DFT results

compound	space group	theory	density [g/cm³]	mean nearest-neighbor separation [Å]	lattice parameter along the a axis [Å]	lattice constant c [Å]
tetragonal Sr2RuSnO6	P4/mbm, No. 127	DFT-PBEsol	6.499	2.118	5.524	8.222